| crystal | space group | functional | remark | result | measured |
|---|---|---|---|---|---|
| Tl2HgSe2 | Pbam | PBEsol | doubtful | average ε∞ 13.62; static refractive index n(0) averaged over directions 3.691 | - |
| CaPb3Ge2O8 | C2 | r2SCAN | - | average ε∞ 4.588; static refractive index n(0) averaged over directions 2.142 | - |
| ThPbI2Br4 | Cc | r2SCAN | - | average ε∞ 4.246; static refractive index n(0) averaged over directions 2.061 | - |
| ScSiGeTaO8 | I-4m2 | PBEsol | - | average ε∞ 4.560; static refractive index n(0) averaged over directions 2.135; birefringence n∥ − n⊥ relative to the optic axis 0.077 | - |
| ordered Cs1.5Rb0.5TeCl4Br2 | P-4m2 | PBEsol | - | average ε∞ 3.660; static refractive index n(0) averaged over directions 1.913; birefringence n∥ − n⊥ relative to the optic axis 0.102 | - |
| BaAlGa3O7 | P6_3 | PBEsol | - | average ε∞ 3.696; static refractive index n(0) averaged over directions 1.922; birefringence n∥ − n⊥ relative to the optic axis 0.009 | - |
| La2ScAlO6 | R-3 | PBEsol | - | average ε∞ 4.979; static refractive index n(0) averaged over directions 2.231; birefringence n∥ − n⊥ relative to the optic axis -0.071 | - |
| zircon-type hafnium silicate | - | PBEsol | - | average ε∞ 3.969; static refractive index n(0) averaged over directions 1.992; birefringence n∥ − n⊥ relative to the optic axis 0.058 | HfSiO4 (phase not stated): electronic permittivity = 3.8 |
| Ag2InGaGeO6 | C2 | PBEsol | doubtful | average ε∞ 4.496; static refractive index n(0) averaged over directions 2.120 | - |
| Li4SSe | P4/mmm | LDA | - | average ε∞ 4.151; static refractive index n(0) averaged over directions 2.037; birefringence n∥ − n⊥ relative to the optic axis 0.001 | - |
| cubic aluminum antimonide | - | r2SCAN+D4 | - | average ε∞ 10.22; static refractive index n(0) averaged over directions 3.197; birefringence n∥ − n⊥ relative to the optic axis 0.000 | electronic permittivity = 10 (300 K), refractive index = 3.445 (at 1100 nm, 300 K, transmission and reflectance) |
| ordered Mg0.25Zn0.75CN2 | R-3m | PBEsol | - | average ε∞ 4.600; static refractive index n(0) averaged over directions 2.145 | - |